First-principles data

Within harmonic transition-state theory on RPBE//rev-vdW-DF2, the reaction CH2OH* → CH2* + OH* on Si-terminated IrSi(011) (axes b < a < c) is found to have a log10 of the forward rate constant in s⁻¹ at 200 °C of 12.4, a log10 of the forward rate constant in s⁻¹ at 300 °C of 12.5, a log10 of the forward rate constant in s⁻¹ at 400 °C of 12.6 and a log10 of the reverse rate constant in s⁻¹ at 300 °C, per site at unit coverages of -0.7.
Within harmonic transition-state theory on r2SCAN+rVV10//rev-vdW-DF2, the reaction Cu(iPr-amd)* + O* → Cu(CH3CH(CH3)NC(CH3)NC(CH3)CH3)* + OH* on Cu(111) (iPr-amd: N,N'-diisopropylacetamidinate) (remark: the same calculation in rev-vdW-DF2 missed its lab check on barriers) is found to have a log10 of the forward rate constant in s⁻¹ at 200 °C, per site at unit coverages of 5.7, a log10 of the forward rate constant in s⁻¹ at 300 °C, per site at unit coverages of 7.1, a log10 of the forward rate constant in s⁻¹ at 400 °C, per site at unit coverages of 8.1 and a log10 of the reverse rate constant in s⁻¹ at 300 °C, per site at unit coverages of 0.3.
Within harmonic transition-state theory on RPBE//rev-vdW-DF2, Rh(CO)4(a) → Rh(CO)3(a) + CO(a) on oxygen-precovered rhodium (111) at 4.0 O nm⁻² (in-plane cell area 1.01 nm²) (remark: a ligand is bound by another atom than usual; the layer rearranges into a higher form than its reference, and a lower one may exist; the search may have missed a lower arrangement of the layer) is found to have a log10 of the forward rate constant in s⁻¹ at 200 °C of 11.9, a log10 of the forward rate constant in s⁻¹ at 300 °C of 12.1 and a log10 of the forward rate constant in s⁻¹ at 400 °C of 12.2.
Within harmonic transition-state theory on rev-vdW-DF2, the reaction Co(CH3N(CH3)CH2CHN(CH3)CH3)Cl2* → CoCl2* + CH3N(CH3)CH2CHN(CH3)CH3* on Si-terminated CoSi2(111) (remark: this method missed its lab check on barriers; a bond is so stretched that an adsorbate may be little more than its pieces; the barrier may be far too high, as the path may not begin at the reactant's lowest pose; no saddle was found on the path) is found to have a log10 of the forward rate constant in s⁻¹ at 200 °C of 6.4, a log10 of the forward rate constant in s⁻¹ at 300 °C of 7.7 and a log10 of the forward rate constant in s⁻¹ at 400 °C of 8.7.
Al(N(CH3)2)Br dissociation to Al(N(CH3)2) + Br on γ-TiAl(110) (Al-terminated, all species adsorbed) was studied in harmonic transition-state theory on r2SCAN+rVV10//rev-vdW-DF2 (remark: the same calculation in rev-vdW-DF2 missed its lab check on barriers; the slab's lower magnetic state isn't used), where its log10 of the forward rate constant in s⁻¹ at 200 °C equals 3.6, its log10 of the forward rate constant in s⁻¹ at 300 °C equals 5.2, its log10 of the forward rate constant in s⁻¹ at 400 °C equals 6.3 and its log10 of the reverse rate constant in s⁻¹ at 300 °C, per site at unit coverages equals 12.6.
the reaction cyclo[CCH2CH2CH(O)CHCH2CH2CH]* + O* → cyclo[CCH(O)CH2CH2CCHCH2CH2]* + OH* on Ru(0001) was studied in harmonic transition-state theory on optB88-vdW//rev-vdW-DF2 (remark: the same calculation in rev-vdW-DF2 missed its lab check on barriers), where its log10 of the forward rate constant in s⁻¹ at 200 °C, per site at unit coverages equals -0.8, its log10 of the forward rate constant in s⁻¹ at 300 °C, per site at unit coverages equals 1.7, its log10 of the forward rate constant in s⁻¹ at 400 °C, per site at unit coverages equals 3.4 and its log10 of the reverse rate constant in s⁻¹ at 300 °C, per site at unit coverages equals 5.4.
Within harmonic transition-state theory on RPBE//rev-vdW-DF2, Al–amidinate bond cleavage in Al(N(CH3)2)(Me-amd)* yielding Al(N(CH3)2)* + Me-amd* on NiAl(110) with Al/Ni termination (Me-amd: N,N'-dimethylacetamidinate) (remark: the saddle has no imaginary mode on a rigid slab; DFT didn't follow the whole path) is found to have a log10 of the forward rate constant in s⁻¹ at 200 °C of -1.9, a log10 of the forward rate constant in s⁻¹ at 300 °C of 0.4, a log10 of the forward rate constant in s⁻¹ at 400 °C of 2.1 and a log10 of the reverse rate constant in s⁻¹ at 300 °C, per site at unit coverages of 7.0.
the reaction TaHBr4* + H* → TaBr4* + H2* on Al-terminated Al3Ta(110) was studied in harmonic transition-state theory on RPBE//rev-vdW-DF2, where its log10 of the forward rate constant in s⁻¹ at 200 °C, per site at unit coverages equals 1.1, its log10 of the forward rate constant in s⁻¹ at 300 °C, per site at unit coverages equals 3.3, its log10 of the forward rate constant in s⁻¹ at 400 °C, per site at unit coverages equals 4.8 and its log10 of the reverse rate constant in s⁻¹ at 300 °C, per site at unit coverages equals -1.7.
the reaction CH2* → CH* + H* on Si-terminated C49-TiSi2(021) (axes a < c < b) was studied in harmonic transition-state theory on r2SCAN+rVV10//rev-vdW-DF2 (remark: the same calculation in rev-vdW-DF2 missed its lab check on barriers), where its log10 of the forward rate constant in s⁻¹ at 200 °C equals 5.2, its log10 of the forward rate constant in s⁻¹ at 300 °C equals 6.6, its log10 of the forward rate constant in s⁻¹ at 400 °C equals 7.5 and its log10 of the reverse rate constant in s⁻¹ at 300 °C, per site at unit coverages equals 1.8.
the reaction CHNH* → HCN* + H* on Si-terminated HfSi(210) (axes b < c < a) was studied in harmonic transition-state theory on optB88-vdW//rev-vdW-DF2 (remark: the same calculation in rev-vdW-DF2 missed its lab check on barriers), where its log10 of the forward rate constant in s⁻¹ at 200 °C equals 0.7, its log10 of the forward rate constant in s⁻¹ at 300 °C equals 2.9, its log10 of the forward rate constant in s⁻¹ at 400 °C equals 4.5 and its log10 of the reverse rate constant in s⁻¹ at 300 °C, per site at unit coverages equals 3.9.
Within harmonic transition-state theory on optB88-vdW//rev-vdW-DF2, CHCHC* → CHC* + CH* on Ru/Si-terminated RuSi(110) with the CsCl structure (remark: the same calculation in rev-vdW-DF2 missed its lab check on barriers) is found to have a log10 of the forward rate constant in s⁻¹ at 200 °C of -2.8, a log10 of the forward rate constant in s⁻¹ at 300 °C of 0.1, a log10 of the forward rate constant in s⁻¹ at 400 °C of 2.1 and a log10 of the reverse rate constant in s⁻¹ at 300 °C, per site at unit coverages of 7.8.
BO* → B* + O* on Ir(111) was studied in harmonic transition-state theory on r2SCAN+rVV10//rev-vdW-DF2 (remark: the same calculation in rev-vdW-DF2 missed its lab check on barriers), where its log10 of the forward rate constant in s⁻¹ at 200 °C equals -11.5, its log10 of the forward rate constant in s⁻¹ at 300 °C equals -7.5, its log10 of the forward rate constant in s⁻¹ at 400 °C equals -4.7 and its log10 of the reverse rate constant in s⁻¹ at 300 °C, per site at unit coverages equals 1.8.
the elementary step CHC* → CH* + C* on RhAl(110) with mixed Al/Rh termination was studied in harmonic transition-state theory on rev-vdW-DF2 (remark: this method missed its lab check on barriers), where its log10 of the forward rate constant in s⁻¹ at 200 °C equals -10.0, its log10 of the forward rate constant in s⁻¹ at 300 °C equals -6.0, its log10 of the forward rate constant in s⁻¹ at 400 °C equals -3.2 and its log10 of the reverse rate constant in s⁻¹ at 300 °C, per site at unit coverages equals 7.2.
Within harmonic transition-state theory on rev-vdW-DF2, cyclo[C(CHCH3)CHCHCHCHCH]_ads → cyclo[C(CHCH2)CHCHCHCHCH]_ads + H_ads at the molybdenum (321) surface (remark: this method missed its lab check on barriers) is found to have a log10 of the forward rate constant in s⁻¹ at 200 °C of 10.1, a log10 of the forward rate constant in s⁻¹ at 300 °C of 10.5, a log10 of the forward rate constant in s⁻¹ at 400 °C of 10.9 and a log10 of the reverse rate constant in s⁻¹ at 300 °C, per site at unit coverages of 5.7.
HF* + * → F* + H* on Si-terminated tetragonal MoSi2(112), with * a surface site was studied in harmonic transition-state theory on RPBE//rev-vdW-DF2 (remark: the surface itself rearranges), where its log10 of the forward rate constant in s⁻¹ at 200 °C equals 7.5, its log10 of the forward rate constant in s⁻¹ at 300 °C equals 8.2, its log10 of the forward rate constant in s⁻¹ at 400 °C equals 8.6, its log10 of the reverse rate constant in s⁻¹ at 300 °C, per site at unit coverages equals -7.4 and its reactive sticking coefficient at 300 °C (log10) equals -5.0.
Within harmonic transition-state theory on rev-vdW-DF2, the reaction Ti(CH3CH(CH3)O)4(NH2)* → Ti(CH3CH(CH3)OH)(CH3CH(CH3)O)3(NH)* on N/Ti-terminated TiN(100) (remark: this method missed its lab check on barriers) is found to have a log10 of the forward rate constant in s⁻¹ at 200 °C of -2.5, a log10 of the forward rate constant in s⁻¹ at 300 °C of 0.3, a log10 of the forward rate constant in s⁻¹ at 400 °C of 2.2 and a 300 °C reverse rate constant, log10(k/s⁻¹) of 11.0.
Within harmonic transition-state theory on RPBE//rev-vdW-DF2, SiHN(CH3)2(ads) → N(CH3)2(ads) + SiH(ads) on mixed-terminated (Ni/Si) NiSi(111) is found to have a log10 of the forward rate constant in s⁻¹ at 200 °C of 13.0, a log10 of the forward rate constant in s⁻¹ at 300 °C of 13.1, a log10 of the forward rate constant in s⁻¹ at 400 °C of 13.1 and a log10 of the reverse rate constant in s⁻¹ at 300 °C, per site at unit coverages of 5.4.
Within harmonic transition-state theory on rev-vdW-DF2, the formation of AlCl2* and CH3CH(CH2)CH3* from Al(CH3CH(CH2)CH3)Cl2* on the Al3Ti(110) surface terminated by aluminum (remark: this method missed its lab check on barriers; the saddle has no imaginary mode on a rigid slab) is found to have a log10 of the forward rate constant in s⁻¹ at 200 °C of 7.5, a log10 of the forward rate constant in s⁻¹ at 300 °C of 8.3, a log10 of the forward rate constant in s⁻¹ at 400 °C of 8.9, a log10 of the reverse rate constant in s⁻¹ at 300 °C, per site at unit coverages of 10.7 and a reactive sticking coefficient at 300 °C (log10) of 0.0.
the TaN(10-11) surface reaction HN(CH3)2* → N(CH3)2* + H* (ε phase, N-terminated slab) was studied in harmonic transition-state theory on rev-vdW-DF2 (remark: this method missed its lab check on barriers), where its log10 of the forward rate constant in s⁻¹ at 200 °C equals 6.1, its log10 of the forward rate constant in s⁻¹ at 300 °C equals 7.3, its log10 of the forward rate constant in s⁻¹ at 400 °C equals 8.2, its log10 of the reverse rate constant in s⁻¹ at 300 °C, per site at unit coverages equals -1.4 and its reactive sticking coefficient at 300 °C (log10) equals 0.0.
Within harmonic transition-state theory on RPBE//rev-vdW-DF2, CH3C(C)CH2* → CH3C(C)CH* + H* on W(110) is found to have a log10 of the forward rate constant in s⁻¹ at 200 °C of 10.6, a log10 of the forward rate constant in s⁻¹ at 300 °C of 11.1, a log10 of the forward rate constant in s⁻¹ at 400 °C of 11.5 and a log10 of the reverse rate constant in s⁻¹ at 300 °C, per site at unit coverages of 4.5.
the reaction ring-C6* → chain-C6* on Co/Si-terminated CoSi(100) (chain-C6: a chain of bare carbon atoms, ring-C6: a ring of bare carbon atoms) was studied in harmonic transition-state theory on rev-vdW-DF2 (remark: this method missed its lab check on barriers; the surface itself rearranges; the barrier may be too low, as DFT didn't follow the whole path), where its log10 of the forward rate constant in s⁻¹ at 200 °C equals 7.7, its log10 of the forward rate constant in s⁻¹ at 300 °C equals 8.7, its log10 of the forward rate constant in s⁻¹ at 400 °C equals 9.4 and its 300 °C reverse rate constant, log10(k/s⁻¹) equals -2.4.